DFT results

* one added water molecule (whole or as two hydroxyls) in amorphous InGaZnO4 (cooled at 3 K/ps), at a site beside a void where it rests at charge 0 as two hydroxyls, with O bonded to Zn at 2.17 Å, In at 2.21 Å, Ga at 2.31 Å, and O bonded to Ga at 1.99 Å, In at 2.15 Å, Fermi level at the conduction band minimum, against water vapour: DD-PBE0 (remark: a learned potential made the glass; not checked against measurements, and a related check on crystals missed; without dispersion; one site in one model) charged-state formation energy (q = 0) -0.85 eV